{"formula": "Ru self-diffusion along the coincidence interface of Ru(0001) with N-terminated wurtzite AlN(000-1)", "case": "matched at 4:3 surface cells, rotated by 30°, AlN strained by 0.5% and 0.5%", "xc": "r2SCAN", "remark": "this method missed its lab check; an idealized interface", "Ru vacancy migration energy along [2-1-10] [eV]": 1.90, "Ru vacancy migration energy along [01-10] [eV]": 1.90, "self-interstitial migration barrier along [2-1-10] (Ru) [eV]": 0.54, "self-interstitial migration barrier along [01-10] (Ru) [eV]": 0.54}
{"formula": "Ru self-diffusion along the Σ7 (21-30)[0001] symmetric tilt grain boundary in hcp Ru", "xc": "RPBE", "remark": "the same calculation in r2SCAN missed its lab check", "Ru vacancy migration energy along [0001] [eV]": 1.09, "Ru vacancy migration energy along [4-510] [eV]": 1.83, "self-interstitial migration barrier along [0001] (Ru) [eV]": 0.70}
{"formula": "Ru self-diffusion along the coincidence interface of Ru(0001) with Ta-terminated WC-type TaN(0001)", "case": "16:13 coincidence cell, rotation angle 13.9°, TaN strained by 2.2% and 2.2%", "xc": "PBEsol", "remark": "the same calculation in r2SCAN missed its lab check; an idealized interface", "Ru vacancy migration energy along [2-1-10] [eV]": 2.47, "Ru vacancy migration energy along [01-10] [eV]": 2.47, "self-interstitial migration barrier along [2-1-10] (Ru) [eV]": 1.65, "self-interstitial migration barrier along [01-10] (Ru) [eV]": 1.65}
{"formula": "Ru self-diffusion along the coincidence interface of Ru(0001) with TiN(001)", "case": "matched at 16:11 surface cells, rotated by 4.3°, TiN strained by 3.1% and -0.2%", "xc": "r2SCAN", "remark": "this method missed its lab check; an idealized interface", "Ru vacancy migration energy along [2-1-10] [eV]": 1.98, "Ru vacancy migration energy along [01-10] [eV]": 1.98, "self-interstitial migration barrier along [2-1-10] (Ru) [eV]": 0.99, "self-interstitial migration barrier along [01-10] (Ru) [eV]": 0.99}